Computed values

formula; symmetry; case; functional; remark; result
interstitial hydrogen in amorphous indium gallium zinc oxide (In:Ga:Zn = 3:2:1); -; simulation cell of 174 atoms, sample ID 1; HSE06 + transition-state theory with r²SCAN prefactors; "a learned potential made the glass; the activation energy is too high, to judge by measurements"; "activation energy of the defect's diffusivity (charge +1, 100 to 400 °C) 1.08 eV; log10 of the diffusivity's Arrhenius prefactor in cm²/s (charge +1, 100 to 400 °C) -2.0"
cleavage of HCHO* into HCO* and H* on the (0001) face of ruthenium predosed with 1.9 chd per square nanometre; -; 1.59 nm² cell, chd: 1,3-cyclohexadiene; harmonic transition-state theory on RPBE//rev-vdW-DF2; any barrier to entering the layer is left out; log10 of the reaction probability per collision from the gas (300 °C, if the layer doesn't block it) -0.5
hexagonal La2O3; P-3m1; Mn_La, charge +2, spin 1, about C3v symmetry, nucleus: Mn with 4 O at 1.68 to 1.73 Å, part of the defect and with the most spin; r²SCAN on HSE06 geometries; not checked against measurements; quadrupole coupling eQVzz/h of ⁵⁵Mn 10.2 MHz
polar orthorhombic HfO2 (space group 29) with cation-site Al at 12.5% and compensating O vacancies on 3.12% of the O sublattice; -; biaxially strained (-2%) (001) film, single Hf28Al4O62 SQS, coherent polarization reversal, O-crossing path through Pbcm (cation planes traversed); r²SCAN+rVV10; a more distorted form of the stress-free polar phase is lower; "volume per cation site (at the transition state) 31.10 Å³; calculated band gap (at the transition state) 3.6 eV"
a free-standing (111) film of 6 cation layers cut from polar orthorhombic (Pca21) ZrO2; -; polar axis c, with 1 × (OH⁻ added on the positive face and H⁺ added on the negative face), doped with 2 La for Zr and 1 O vacancy per 46 Å² cell, dopants in the outermost cation layer at the polarization's negative face; LDA on r²SCAN+rVV10 geometries; "the same calculation in r2SCAN+rVV10 missed its lab check; includes a lasting rearrangement of the host; the doped film is only metastable with the dopants in the middle"; segregation energy from the film's middle (negative if favorable) -1.076 eV per La
short-circuited Hf(0001)/wurtzite Zn0.67Mg0.33O(0001)/Hf(0001) capacitor; -; monodomain film with 8 cation planes, chemically ordered with the minority cation in zigzag chains, lattice mismatch taken up by straining the hcp Hf; r²SCAN+rVV10; "the same calculation in HSE06 missed its lab check; an interface reacted; a band edge is near the Fermi level in r2SCAN+rVV10, so carriers may spill into the film"; "electron barrier (interface that the polarization points away from) -0.47 eV; electron barrier (interface that the polarization points toward) -0.26 eV; hole barrier (interface that the polarization points away from) 2.61 eV; hole barrier (interface that the polarization points toward) 2.40 eV"
GaP (gallium phosphide); F-43m; (111) cleavage, split across an interplanar gap of 2.36 Å, exposing gallium on one face and phosphorus on the opposite face; DFT-r2SCAN; -; "rigid separation energy (at a rigid opening of 0.15 Å) 0.094 J/m²; rigid separation energy (at a rigid opening of 0.3 Å) 0.313 J/m²; rigid separation energy (at a rigid opening of 0.45 Å) 0.591 J/m²; rigid separation energy (at a rigid opening of 0.6 Å) 0.896 J/m²; rigid separation energy (at a rigid opening of 0.8 Å) 1.304 J/m²; rigid separation energy (at a rigid opening of 1.05 Å) 1.776 J/m²"
pristine (101) facet of anatase TiO2; -; "etch step *OH + *OH → *O + H2O(g) (H2O forming from OH and a neighbouring OH; once the site has reacted with 2 HBr), lateral cell size: 1.16 nm²"; rev-vdW-DF2//r²SCAN+rVV10; "not checked against measurements; includes a rearrangement after desorption"; desorption energy of the gaseous product 0.67 eV